InGaZnO4 quenched into the amorphous state at 3 K ps⁻¹, O atom (bonded to 1 In and 2 Zn; 2.58 Å from the defect) at an O vacancy (charge 0; the missing O was bonded to 1 In, 1 Ga and 2 Zn; nearest metals Ga at 1.7 Å, Zn at 1.7 Å, In at 2.6 Å, Zn at 2.8 Å and Ga at 3.7 Å); r2SCAN meta-GGA (remark: not checked against measurements; a learned potential made the glass; with the core hole its sign may differ); initial-state O 1s binding energy relative to the average for oxygen in the defect-free film -0.15 eV; initial-state O 1s core-level shift (CLS) from the same atom's binding energy in the pristine structure 0.11 eV
dissociative electron attachment to gas-phase GaCl2(NC4H8) yielding GaCl(NC4H8)⁻ + Cl, ligand: pyrrolidino; PBE0-D3(BJ)//ωB97X-D3(BJ) (remark: not checked against measurements); 0 K thermochemical threshold energy 2.01 eV
NH3* on O-precovered Ru(0001), 11.8 O nm⁻², supercell area of 1.02 nm²; r2SCAN+rVV10//rev-vdW-DF2 (remark: the same calculation in rev-vdW-DF2 missed its lab check on clean surfaces); adsorbate binding energy (negative = attractive) -1.85 eV; ΔΔE_ads vs. clean surface (positive = weaker binding) -0.54 eV
SiH2(NHtBu)2 adsorbed on bare monoclinic HfO2(-111), molecularly adsorbed at 0.76 per nm²; r2SCAN+rVV10 (remark: at best metastable, as a reacted form is lower in r2SCAN+rVV10); maximum change in C–N bond length upon adsorption 0.040 Å